{"compound": "β-O4SnW", "method": "AM05", "average electron effective mass [m₀]": 4.01}
{"compound": "L21-AlNi2Ti", "system": "+1.6% biaxial strain in the (001) plane, other dimensions held", "method": "DFT-LDA", "density of states N(E) averaged over approximately EF ± 0.2 eV [states/eV per atom]": 0.863, "average vF [10⁵ m/s]": 2.959, "strain energy Es [meV per atom]": 7.450, "average in-plane stress (tensile positive) [GPa]": 6.173}
{"compound": "Zr2TiS4Se2", "space_group": "P3m1", "system": "+3% uniaxial strain along [11-20]", "method": "rev-vdW-DF2", "strain energy Es [meV per atom]": 6.470, "uniaxial stress σ (positive in tension) [GPa]": 3.194}
{"compound": "B2CoFe", "space_group": "Amm2", "method": "DFT (PBEsol)", "formation energy [eV atom⁻¹]": -0.43}
{"compound": "InSb4Te7", "space_group": "P-3m1", "method": "HSE06+D3(BJ)", "density of states N(E) averaged over approximately EF ± 0.4 eV [states/eV per atom]": 0.202}
{"compound": "NaInTiF6", "space_group": "P312", "method": "DFT (PBEsol)", "calculated smallest valence-to-conduction band gap at the same k-point [eV]": 2.430}
{"compound": "Rb2VSeCl5", "space_group": "I4mm", "system": "on the lattice of Rb2NbSeCl5", "method": "DFT (PBEsol)", "calculated band gap [eV]": 0.60}
{"compound": "C2Hf5P2Zr", "space_group": "Amm2", "system": "+1.5% biaxial strain in the (100) plane", "method": "vdW-DF-C09", "density of states N(E) averaged over approximately EF ± 0.2 eV [states/eV per atom]": 0.374}